First-principles data

Hf2Ni/ZnO (0001) metal-semiconductor junction; r²SCAN with HSE06 band edges (remark: this method failed its lab check); Schottky barrier height for electrons -0.14 eV; Schottky barrier height for holes 2.64 eV